According to HSE06 hybrid DFT, a substitutional boron impurity at the oxygen site (BO) in polar orthorhombic hafnia (Pca2$_1$) (lattice site of multiplicity 4 and Wyckoff letter a, bonded to 3 Hf and 1 O, bond lengths averaging 2.21 Å) has a distance from the B atom to its nearest neighbour, Hf (charge -3) of 2.11 Å and a displacement of the B atom from the lattice site (charge -3) of 0.39 Å.